Calculated properties

According to r2SCAN meta-GGA, Pd2CuSn (P-6m2) has a ΔHf of -0.1 eV atom⁻¹. According to rev-vdW-DF2, GePb6C7 (R3m) has a ΔHf of 1.2 eV atom⁻¹. At the DFT (PBE) level, Sc5Y2N7 (R-3m) shows a ΔHf of -1.8 eV atom⁻¹. According to DFT-LDA, RbLaSn2O6 (I-42m) (remark: doubtful: it includes the strain energy of another functional's geometry) has a ΔHf of -2.4 eV atom⁻¹. According to r2SCAN meta-GGA, TaMo2N3 (P-6m2) has a ΔHf of -0.7 eV atom⁻¹. Experimentally, AuIn (phase not stated) has a formation enthalpy of -10.8 kcal/mol (298.15 K). According to PET-OMAD-S (machine-learned potential), AuIn (R-3m) (remark: doubtful: it relaxed to a cell whose proportions differ from the given one's by over 8%) has a ΔHf of -0.1 eV atom⁻¹. At the revPBE level, TiReSe4 (P-6m2) (remark: doubtful: it includes the strain energy of another functional's geometry) shows a ΔHf of -0.5 eV atom⁻¹. According to PET-MAD-S 1.6 (machine-learned potential), TaWCN (R3m) has a ΔHf of -0.4 eV atom⁻¹. At the MS2 level, Ti2W3CN4 (P3m1) (remark: doubtful: it includes the strain energy of another functional's geometry) shows a ΔHf of -0.8 eV atom⁻¹. At the DFT (PBE) level, Pb2SSe (R-3m) shows a ΔHf of -0.6 eV atom⁻¹. At the DFT (PBE) level, V5SiBi2 (I4/mcm) shows a ΔHf of 0.1 eV atom⁻¹. At the DFT (PBEsol) level, NaMgVO4 (Cmcm) shows a ΔHf of -2.4 eV atom⁻¹.